compound & system & functional & remark & result \\
\hline
slab model of the monoclinic ZrO₂ (010) surface (P21/c, free-standing, 4 cation layers) & without adsorbed species & r2SCAN+rVV10 & not checked against measurements; the film left that phase as it relaxed, and what it became depends on the search; the k-mesh can miss a band edge & ionisation potential averaged over the two faces 8.30 eV; EA (average of both surfaces) 4.05 eV; calculated band gap Eg (counting any surface states) 4.25 eV \\
unsupported 8-cation-layer (101) slab cleaved from ferroelectric o-HfO₂ (Pca21) & polar direction c, strained -3% along both in-plane directions, compensating ions added per 34 Å² cell: 1 OH⁻ on the positive side, 1 H⁺ on the negative side & r2SCAN+rVV10 & the same calculation in HSE06 missed its lab check; sensitive to the arrangement of H; the k-mesh can miss a band edge & ionisation energy from the bulk band edge (polarisation's positive face) 6.45 eV; ionisation energy from the bulk band edge (polarisation's negative face) 6.37 eV \\
unsupported 6-cation-layer (100) slab cleaved from ferroelectric o-Hf₀.₅Zr₀.₅O₂ (Pca21) & P ∥ c, alt. Hf/Zr planes, O swapped for 2 Cl on both sides, 1× per side per 26 Å² & one-shot HSE06 on r2SCAN+rVV10 orbitals and geometries & this method missed its lab check; the k-mesh can miss a band edge & ionisation energy from the bulk band edge (polarisation's positive face) 9.76 eV; ionisation energy from the bulk band edge (polarisation's negative face) 10.07 eV \\